Simulation summary

At the r²SCAN+D3(BJ) level, Pb replacing Bi (PbBi) in K₂AgBiSb₂ in No. 115 (1 out of 4) (remark: doubtful) shows a density of states within about 0.4 eV of the Fermi energy of 0.213 states/eV per atom. According to HSE06@PBE, the (100) surface of HfO2 in P42/nmc (9.0 Å film) has a computed minimum direct band gap of 4.938 eV. Experiment gives bulk HfO2 (phase not stated) a smallest direct gap of 5.9 eV. At the vdW-DF2 level, a (010)-oriented WMo₂ surface in No. 12 (4.4 Å thin film) shows a work function of 4.22 eV. According to LDA, a 2D sheet of TaSn₂S₅Se in No. 8 (number of layers: 2) has a density of states within about 0.2 eV of the Fermi energy of 0.200 states/eV per atom.